Simulation summary

According to r²SCAN, the (100) YPtGa3 surface [I-4m2] (film thickness 4.1 Å) (remark: doubtful: it includes the strain energy of another functional's geometry) has a surface formation energy of 1.21 J/m2.
According to LDA, the (11-20) InGaP2 surface [R-3m] (film thickness 7.6 Å) (remark: doubtful: it includes the strain energy of another functional's geometry) has a surface formation energy of 0.74 J/m2.
At the MACE-MPA-0 (machine-learned potential) level, the (001) YNbO4 surface [P2/c] (film thickness 10.5 Å) shows a surface formation energy of 0.84 J/m2.
At the LDA level, the (100) surface of V3B2 [P4/mbm] (8.6 Å film) (remark: doubtful: it includes the strain energy of another functional's geometry) shows a surface formation energy of 4.47 J/m2.
At the PBE level, the (100) Ti2NbN3 surface [C2/m] (film thickness 6.5 Å) shows a surface formation energy of 1.21 J/m2.
According to PBEsol, the (110) TaZrCN surface [P4/mmm] (film thickness 4.5 Å) has a surface formation energy of 1.85 J/m2.
At the vdW-DF-cx level, the (11-20) AuAlTe2 surface [R3m] (film thickness 8.9 Å) (remark: doubtful: it includes the strain energy of another functional's geometry) shows a surface formation energy of 0.08 J/m2.
According to PET-OMAD-S (machine-learned potential), the (11-20) surface of AuYS2 [P3m1] (11.0 Å film) (remark: doubtful: the cells may differ in a second way, such as a distortion that only some of them made, so their differences needn't come from the stated change) has a surface formation energy of 0.26 J/m2.